r2SCAN predicts that nickel replacing cobalt (NiCo) in tetragonal LaIrCoSi₂ in I4̄m2 (1 of 5 replaced) has a density of states within about 0.4 eV of the Fermi level of 0.530 states/eV per atom. HSE06 predicts that trigonal CsYMnBr₆(112̄0) in P312 (film 10.5 angstroms in thickness) has a calculated band gap of 4.61 eV. SevenNet-0 (machine-learned potential) predicts that a neutral scandium-on-iridium antisite (ScIr) in cubic ScTiIrCo in F4̄3m (32-atom supercell, referenced to the pure elements) has a formation energy of 2.77 eV. LDA predicts that the (11-20) surface of InAl2BAs4 in R3m (5.9 Å film) has an ionization energy of 4.69 eV. r2SCAN+D3(BJ)-ATM gives Hf4ZrSe8Te2 in P3m1 a density of states within about 0.4 eV of the Fermi level of 0.171 states/eV per atom. rev-vdW-DF2 gives tungsten replacing titanium (WTi) in trigonal TiRhAs in P31m (1 of 9 replaced) (remark: doubtful: it includes the strain energy of another functional's geometry) a substitution energy of 2.66 eV. HSE06 gives rhombohedral YAlCO(112̄0) in R3̄m (film 3.4 angstroms in thickness) an ionization energy of 3.71 eV. PBEsol gives germanium replacing silicon (GeSi) (next to 1 Ni, 1 Si and 7 Zr) in monoclinic Zr₃NiSi₃ in C2/m (x_Ge = 16.7%) a density of states within about 0.4 eV of the Fermi level of 0.498 states/eV per atom. MACE-MPA-0+D3(BJ) (machine-learned potential) gives AgZnAsO4 in I-4 (remark: without LO-TO splitting) a highest zone-center phonon of 789 cm⁻¹. vdW-DF2 predicts that δ-yttrium dihydride has a calculated band gap of 0.00 eV. HSE06 predicts that cerium replacing lanthanum (CeLa) in tetragonal MgLa₂Si₂ in P4/mbm (1 of 12 replaced) (remark: doubtful: the reference from which the result counts may be unsound) has a substitution energy of -0.59 eV. GAM gives tetragonal SrB₂C₂ in I4/mcm a bulk modulus of 129 GPa. r2SCAN gives the (110) surface of ZrCu2Ga in Fm-3m (6.5 Å film) a mean distance to the nearest neighbour of 2.644 Å, a distance between the film's outermost nuclei of 4.478 Å and a shortest distance between two atoms of 2.637 Å. HSE06 gives GaI2 in C2 a calculated widest gap near the Fermi level of 3.468 eV and a calculated gap between filled and empty levels of 3.468 eV. PBEsol+U predicts that copper(II) molybdate-III (remark: not the ground state) has a density of states within about 0.4 eV of the Fermi level of 0.000 states/eV per atom and a largest spin moment on one atom of 0.751 μB. r2SCAN predicts that the (100) surface of ZrCoSi in P4/nmm (16.7 Å film) has a mean distance to the nearest neighbour of 2.425 Å, a distance between the film's outermost nuclei of 15.18 Å and a shortest distance between two atoms of 2.237 Å.